Simulation summary

[DFT-r2SCAN] Ni4Pd intermetallic in Immm: ⟨q_Bader⟩(Ni) = 0.08 e, ⟨q_Bader⟩(Pd) = -0.32 e
[DFT-r2SCAN] ZrTi2Ga intermetallic in P2/m: ⟨q_Bader⟩(Zr) = 0.86 e, ⟨q_Bader⟩(Ti) = 0.28 e, ⟨q_Bader⟩(Ga) = -1.43 e
[GW (G0W0 from r2SCAN)] α-lithium iodate: calculated E_g (direct) = 6.40 eV, Z(VBM) = 0.76, spectral weight of the quasiparticle peak at the CBM = 0.82, calculated electronic band gap E_g with SOC included = 6.22 eV, calculated minimum direct band gap with spin-orbit coupling = 6.28 eV [experiment: band gap = 4.0 eV (298 K)]
[DFT-r2SCAN] AgMn4Se8 in F-43m: heat of formation = -0.62 eV per atom
[DFT-r2SCAN] BaMgGaSn2 intermetallic in I-4m2: Ba 5p electron count per atom (filled states) = 6.0, normalized first moment of the occupied Ba 5p projected density of states about E_F = -14.16 eV, Ga 4s electron count per atom (filled states) = 1.3, normalized first moment of the occupied Ga 4s projected density of states about E_F = -6.28 eV, Ga 4p electron count per atom (filled states) = 2.3, normalized first moment of the occupied Ga 4p projected density of states about E_F = -3.38 eV
[DFT-r2SCAN] magnesium manganese ruthenium carbide MgMn2RuC in P4/mmm: Mn 3d electron count per atom (filled states) = 5.6, normalized first moment of the occupied Mn 3d projected density of states about E_F = -2.89 eV, Ru 4d electron count per atom (filled states) = 7.4, normalized first moment of the occupied Ru 4d projected density of states about E_F = -2.57 eV, C 2p electron count per atom (filled states) = 3.5, normalized first moment of the occupied C 2p projected density of states about E_F = -5.05 eV
[DFT-r2SCAN] Mg3Ta2Al18 in Fd-3m: bulk modulus = 94 GPa
[r2SCAN+rVV10] BrSeZn in P2/m: V_zz(Br) = -24.3 ×10²¹ V/m², (V_xx − V_yy)/V_zz at the Br site = 0.09, modulus of the bromine nuclear quadrupole coupling e²Qq/h = 181 MHz, highest nuclear quadrupole resonance frequency of bromine = 90.7 MHz